DFT results

PBEsol predicts that PtPd3Co4 in I4/mmm has an incompressibility of 221 GPa.
PBEsol gives Cs2SiCl5Br in I4mm a lowest optical-branch frequency at the BZ center (negative for an imaginary mode) of 47.26 1/cm, a mean electronic dielectric constant ε∞ of 2.942, a mean long-wavelength refractive index of 1.715 and a birefringence (ne − no) of 0.014.
r2SCAN predicts that LaCaAsTe in R3m has a harmonic mean of the directional hole effective masses of 0.559 m_0, a Voigt–Reuss–Hill shear modulus of 32.01 GPa, a Young's modulus (Voigt–Reuss–Hill average) of 79.39 GPa, a single-crystal elastic constant C11 of 94.88 GPa and a single-crystal elastic constant C12 of 27.85 GPa.
r2SCAN gives Ga2VNb3C2 in P3m1 a unit-cell edge length a of 3.089 Å, a lattice parameter c of 13.36 Å, a volumetric mass density of 7.414 g cm⁻³ and an average nearest-neighbor distance of 2.292 Å.
rVV10 gives InBiSb2Te6 in Imm2 (remark: doubtful: it includes the strain energy of another functional's geometry) a formation energy from the elements of -0.1 eV atom⁻¹.
MACE-MPA-0 (machine-learned potential) predicts that CuRh2Si in P4/mmm has a lowest optical-branch frequency at the BZ center (negative for an imaginary mode) of 108.4 1/cm.
HISS+SOC gives AlZn2Ti in P4/mmm a theoretical Eg of 0.0 eV.
PBEsol predicts that GaHf2C in R-3m has an incompressibility of 147 GPa.
PBEsol predicts that Co2NiPt3Cu6 in C2/m has a magnetization M of 0.3 μB per atom.
HSE06 gives InZnZrHf in I4/mmm (5 GPa) a mean atomic volume of 19 A^3/atom.
r2SCAN predicts that ordered Ga0.5Al0.5N in R-3m has a mean atomic volume of 9 A^3/atom.
rev-vdW-DF2 gives TaHfSe2Te2 in P2/m an electronic density of states near the Fermi level (within about 0.2 eV) of 0.472 states/eV per atom, a Voigt–Reuss–Hill shear modulus of 22.67 GPa, a Young's modulus (Voigt–Reuss–Hill average) of 55.46 GPa and an isotropic Poisson ratio (VRH) of 0.223.
PBEsol predicts that InAlAsBi in P-4m2 has an incompressibility of 49 GPa.
PBEsol gives ScMnCo4 in F-43m a mean atomic volume of 12 A^3/atom.
r2SCAN gives wurtzite zinc telluride (+2% (11-20) biaxial strain) a lowest optical-branch frequency at the BZ center (negative for an imaginary mode) of 44.29 1/cm.
PBEsol gives ZnSb2 in Pna21 a formation energy from the elements of 0.0 eV atom⁻¹.
r2SCAN predicts that NiAs-type vanadium monosulfide has a formation energy from the elements of -1.0 eV atom⁻¹. Measurements on it find a formation enthalpy of -188 kJ/mol (B8, 298 K).
r2SCAN predicts that ordered Ba0.5Ca0.5LiZn in P-3m1 (remark: without LO-TO splitting) has a maximum zone-center phonon frequency (no LO-TO splitting) of 303 1/cm.
AM05 predicts that MgCa2N2 in C2/m (-0.5% (001) biaxial strain) has a mean atomic volume of 17 A^3/atom.
PBEsol gives NaPH2 in Imm2 a mean atomic volume of 15 A^3/atom.
optB86b-vdW+U gives TlMoOCl4 in C2 (-0.75% (100) biaxial strain) a magnetization M of 0.1 μB per atom.
B1WC gives CdCa2SeO6 in R-3 a theoretical Eg of 3.1 eV.
HSE06 predicts that TaLaBa2O6 in P21/c has a theoretical Eg of 5.1 eV.
HSE06 predicts that ZnNa4As2 in R-3m has a lowest optical-branch frequency at the BZ center (negative for an imaginary mode) of 38.37 1/cm.